First-principles data

1. tetragonal Cu2CdI4 (P-42m): HSE06 volume 34.4 Å³/atom
2. orthorhombic Nb3Pd (Cmmm): SevenNet-l3i5 (machine-learned potential) volume 17.5 Å³/atom
3. tetragonal MgMn2Au3 (P4/mmm): SevenNet-l3i5 (machine-learned potential) (remark: not the ground state; doubtful: it relaxed to a cell whose proportions differ from the given one's by over 8%; without LO-TO splitting) top optical phonon 225 cm-1
4. rhombohedral Sn3Si5 (R3m): GGA-PBEsol calculated band gap 0.00 eV
5. Ti3SSe5 (P3m1): HSE06+D3(BJ) bulk modulus 47 GPa
6. Sc2InGaO6 (P-3m1), -2% uniaxial strain along [0001]: r²SCAN calculated smallest direct gap 2.683 eV
7. tetragonal ScGaO2Se (P4mm): r²SCAN static permittivity 14.3
8. tetragonal Zr2AgGa (P4/mmm): GGA-PBEsol bulk modulus 119 GPa